Calculations on hexagonal Al₃N₂As (P6₃mc) with sX-LDA yield a calculated band gap of 0.00 eV.
Calculations on monoclinic ordered IrSi₀.₅Ge₁.₅ (Pm) with HSE12s yield a calculated band gap of 0.00 eV.
Calculations on tetragonal ordered AgGa₀.₅In₀.₅S₂ (I4̄) with PBEsol0 yield a calculated band gap of 2.38 eV.
With rev-vdW-DF2, we obtain for Pt3SSe2Te3 (P3m1) a calculated band gap of 0.00 eV.